First-principles data

YKSe2 [P-3m1], on the lattice of YAgSe2
functional: DFT (PBEsol)
average distance from each atom to its closest neighbor: 2.794 Å
mean distance d_avg of the 6 nearest atoms from the K site: 2.943 Å